Computed values

InNaAsH [P6_3mc, #186]
functional: PBEsol
density: 4.268 g/cm³
mean distance to the nearest neighbour: 2.197 Å
lattice constant a: 4.209 Å
lattice constant c: 10.84 Å
mean distance from the In site to its first shell of neighbours: 1.818 Å

Ni2Cr3Y [P6/mmm, #191]
functional: PBEsol
density: 7.344 g/cm³
mean distance to the nearest neighbour: 2.478 Å
lattice constant a: 4.742 Å
lattice constant c: 4.207 Å
mean distance from the Cr site to its 8 nearest neighbours: 2.440 Å

Co4FeNi5 [P4/mmm, #123]
functional: PBEsol
density: 9.105 g/cm³
mean distance to the nearest neighbour: 2.411 Å
lattice constant a: 2.922 Å
lattice constant c: 12.50 Å
mean distance from the Ni site to its first shell of neighbours: 2.500 Å

Pd7Mn3 [C2/m, #12], collinear AFM, moments changing sign from one (010) plane to the next
functional: PBEsol
density: 10.57 g/cm³
mean distance to the nearest neighbour: 2.678 Å

WZr8 [I4/mmm, #139]
functional: PBEsol
density: 7.954 g/cm³
mean distance to the nearest neighbour: 2.932 Å
lattice constant a: 10.68 Å
lattice constant c: 3.344 Å
mean distance from the Zr site to its first shell of neighbours: 3.174 Å

Nb4GeC3 [P6_3/mmc, #194]
functional: r²SCAN
density: 7.783 g/cm³
mean distance to the nearest neighbour: 2.275 Å
lattice constant a: 3.182 Å
lattice constant c: 23.37 Å
mean distance from the Ge site to its 12 nearest neighbours: 2.980 Å

NbW4Si3C8 [P3m1]
functional: r²SCAN
density: 8.675 g/cm³
mean distance to the nearest neighbour: 1.958 Å
lattice constant a: 3.136 Å
lattice constant c: 22.66 Å
mean distance from the Nb site to its 4 nearest neighbours: 2.077 Å

Fe3Ta2Zr [P4/mmm, #123], collinear AFM, moments changing sign from one (100) plane to the next
functional: r²SCAN
density: 11.51 g/cm³
mean distance to the nearest neighbour: 2.648 Å

ordered Cs0.5Na0.5CdP [P4mm, #99]
functional: HSE06
density: 4.351 g/cm³
mean distance to the nearest neighbour: 2.924 Å
lattice constant a: 4.406 Å
lattice constant c: 8.700 Å
mean distance from the Cd site to its 4 nearest neighbours: 2.724 Å

In3Au4Sb [Cmmm, #65]
functional: r²SCAN
density: 11.39 g/cm³
mean distance to the nearest neighbour: 2.840 Å

WNiRu [Cmmm]
functional: r²SCAN
density: 14.26 g/cm³
mean distance to the nearest neighbour: 2.610 Å
lattice constant a: 3.758 Å
lattice constant b: 11.39 Å
lattice constant c: 3.742 Å
mean distance from the Ru site to its 13 nearest neighbours: 2.754 Å

As10Te3 [R-3m]
functional: r2SCAN+D3(BJ)
density: 6.085 g/cm³
mean distance to the nearest neighbour: 2.650 Å
lattice constant a: 3.860 Å
lattice constant c: 71.83 Å
mean distance from the As site to its first shell of neighbours: 2.654 Å